Task: estimate the HSE12s result for the zirconium cobalt nickel silicide Zr2CoNiSi2 [C2/m] (-0.75% strain applied along the [100] axis).
Answer: theoretical VBM–CBM gap 0.00 eV

Q: What does PBE0@PBE give for ordered Sn0.2Ge0.8Te [Cm] (under uniaxial strain of +2% in the [100] direction, other dimensions fixed)?
A: The theoretical VBM–CBM gap is 1.05 eV.

Q: What does PBEsol give for intermetallic Hf3Zr3CoBi2 [P-62m] (+1% (0001) biaxial strain)?
A: The theoretical VBM–CBM gap is 0.00 eV.

Q: What does PBEsol give for cesium orthovanadate [Imm2] (fixed Cs3TaO4 cell)?
A: The theoretical VBM–CBM gap is 3.36 eV.

Task: estimate the HSE06 result for Ga2In2PSb3 [P4mm].
Answer: theoretical VBM–CBM gap 0.00 eV

Task: estimate the r2SCANh result for Ga2MgSSe3 [P1] (-1% strain applied along the [001] axis).
Answer: theoretical VBM–CBM gap 3.17 eV

Task: estimate the LDA result for intermetallic SrCaPb [Pnma] ([010]–[001] shear strain: +3.6%).
Answer: theoretical VBM–CBM gap 0.31 eV

Task: estimate the evGW0@r2SCAN result for carbon dioxide [P42/mnm] (pressurized to 2 GPa).
Answer: theoretical VBM–CBM gap 10.87 eV